B2 Cr3 Re1 [Fdd2] (nonmagnetic calculation) was studied in DFT-r2SCAN, where its K<sub>0</sub> equals 337 GPa.
LiTl2InF6 [Fm-3m] was studied in PBE0, where its magnetic moment per atom equals 0.00 Bohr magnetons per atom.
Within DFT-r2SCAN, AlOsO4 [Cmmm] is found to have a calculated energy gap of 0.00 eV.
Within DFT-r2SCAN, TlTaS3 [Pna21] is found to have a magnetic moment per atom of 0.00 Bohr magnetons per atom.
Within DFT-r2SCAN, Co1 Ge3 Ni3 Sb1 [Pm] is found to have a K<sub>0</sub> of 122 GPa.
Within r²SCAN+D4, AuCl [P21/m] is found to have a magnetic moment per atom of 0.00 Bohr magnetons per atom.
Within r²SCAN+rVV10, K1 O6 Os1 W1 [Imma] is found to have a maximal altermagnetic spin-splitting energy of 0.26 eV, a mean altermagnetic spin-splitting energy ⟨ΔE⟩ of 0.030 eV and a stabilization energy of the best altermagnetic state over the best non-altermagnetic state of 4.9 meV per magnetic atom.
Cs1 Sc1 Se5 Zn3 [R3m] was studied in DFT-HSE06, where its calculated energy gap equals 2.35 eV.
Within DFT-r2SCAN, Cu1 F6 Tc1 [P-1] is found to have a V/N of 12.5 Å³ per atom.
Co1 Si1 Y1 [Pnma] was studied in DFT-r2SCAN, where its elastic shear modulus equals 63 GPa and its elastic modulus (E) equals 156 GPa.
In1 Pb2 Rh2 [P6<sub>3</sub>/mmc] was studied in DFT-r2SCAN, where its V/N equals 22.3 Å³ per atom.
F5 Rb1 Ti1 [Imma] was studied in r²SCAN+U, where its ΔH<sub>f</sub> equals -3.56 eV per atom.